Simulation summary

Ba<sub>2</sub>Mg<sub>3</sub>GaGe<sub>4</sub> (P-4m2, tetragonal) / DFT-r2SCAN / density of states at the Fermi energy: 0.20 per eV per atom
Zr2RhSi (Pmc21) / DFT-r2SCAN / density of states at the Fermi energy: 0.80 per eV per atom
α-Rh<sub>2</sub>As / DFT-r2SCAN / density of states at the Fermi energy: 0.34 per eV per atom
Cu<sub>4</sub>AgZn<sub>8</sub> (I4/mmm, tetragonal) / DFT-r2SCAN / density of states at the Fermi energy: 0.19 per eV per atom
Co<sub>2</sub>WAl (P4/mmm, tetragonal) / DFT-r2SCAN / density of states at the Fermi energy: 0.30 per eV per atom
MnPd<sub>7</sub>Ge<sub>2</sub> (I4/mmm, tetragonal) / DFT-r2SCAN / density of states at the Fermi energy: 0.33 per eV per atom
V<sub>3</sub>Fe<sub>4</sub>Zn (R-3m, rhombohedral) / DFT-r2SCAN / density of states at the Fermi energy: 0.79 per eV per atom
RuIrZnGe (F-43m, cubic) / DFT-r2SCAN / density of states at the Fermi energy: 0.26 per eV per atom
CaIrZnGe2 (I-4m2) / DFT-r2SCAN / density of states at the Fermi energy: 0.49 per eV per atom
BiCoRuO<sub>6</sub> (P312, trigonal) / r²SCAN+U / density of states at the Fermi energy: 0.22 per eV per atom
CaLaMg2Ag4 (R-3m) / DFT-r2SCAN / density of states at the Fermi energy: 0.53 per eV per atom
Ca2MgIr4Sn3 (P-4m2) / DFT-r2SCAN / density of states at the Fermi energy: 0.41 per eV per atom
Nb12IrAu3 (Pmmm) / DFT-r2SCAN / density of states at the Fermi energy: 1.24 per eV per atom
Mg14GaBi (P-6m2) / DFT-r2SCAN / density of states at the Fermi energy: 0.35 per eV per atom
HfMn (Pm-3m, cubic) / DFT-r2SCAN / density of states at the Fermi energy: 1.65 per eV per atom
Y2Pd3PtGa4 (P-4m2) / DFT-r2SCAN / density of states at the Fermi energy: 0.58 per eV per atom
Nb<sub>2</sub>InB (P6<sub>3</sub>/mmc, hexagonal) / DFT-r2SCAN / density of states at the Fermi energy: 0.25 per eV per atom
La2Cu4InSn3 (P-4m2) / DFT-r2SCAN / density of states at the Fermi energy: 0.38 per eV per atom
Hf<sub>3</sub>RuAl<sub>3</sub>Si<sub>2</sub> (P-62m, hexagonal) / DFT-r2SCAN / density of states at the Fermi energy: 0.55 per eV per atom
Li<sub>2</sub>Pt<sub>3</sub>B (P4<sub>3</sub>32, cubic) / DFT-r2SCAN / density of states at the Fermi energy: 0.30 per eV per atom
Fe<sub>3</sub>CuSb<sub>8</sub> (P2/m, monoclinic) / DFT-r2SCAN / density of states at the Fermi energy: 0.35 per eV per atom
NdOsSi<sub>3</sub> (I4mm, tetragonal) / DFT-r2SCAN / density of states at the Fermi energy: 0.34 per eV per atom
Nb<sub>2</sub>W<sub>3</sub> (I4/mmm, tetragonal) / DFT-r2SCAN / density of states at the Fermi energy: 0.47 per eV per atom
AgPt<sub>2</sub>Se<sub>4</sub> (Fd-3m, cubic) / DFT-r2SCAN / density of states at the Fermi energy: 0.63 per eV per atom
Ag<sub>3</sub>Ga<sub>3</sub>Sn (P6<sub>3</sub>/mmc, hexagonal) / DFT-r2SCAN / density of states at the Fermi energy: 0.42 per eV per atom
Hf<sub>2</sub>Ru<sub>5</sub>B<sub>2</sub>As (P4/mbm, tetragonal) / DFT-r2SCAN / density of states at the Fermi energy: 0.30 per eV per atom
Mn<sub>2</sub>NiPt<sub>8</sub> (C2/m, monoclinic) / DFT-r2SCAN / density of states at the Fermi energy: 0.80 per eV per atom
Pt<sub>3</sub>CuZn (C2/c, monoclinic) / DFT-r2SCAN / density of states at the Fermi energy: 0.42 per eV per atom
Ca<sub>2</sub>Pd<sub>2</sub>P (Immm, orthorhombic) / DFT-r2SCAN / density of states at the Fermi energy: 0.20 per eV per atom
BaSrAg<sub>10</sub> (Pmmm, orthorhombic) / DFT-r2SCAN / density of states at the Fermi energy: 0.40 per eV per atom
CaBi<sub>2</sub>RuO<sub>8</sub> (P2/m, monoclinic) / DFT-r2SCAN / density of states at the Fermi energy: 0.031 per eV per atom
La4FeBi2 (I4/mmm) / r²SCAN+rVV10 / density of states at the Fermi energy: 0.68 per eV per atom